β-Cl$_{3}$Ti, Zr$_{\mathrm{Ti}}$, 16.7% Zr doping by DFT (LDA) (remark: doubtful) => density of electronic states g(E) within roughly 0.4 eV on either side of the Fermi level 0.464 states/eV per atom
Si2CGe in R3m, (11-20) surface, 3.4 Å film by DFT-PBE => ionization potential (IP) 4.8 eV
ordered Si$_{0.75}$Ge$_{0.25}$ in Fmm2 by GFN1-xTB (tight binding) => V/N 24 Å^3/atom
TaSi in P63/mmc, (0001) surface, 4.9 Å film by DFT-PBE => WF 5.0 eV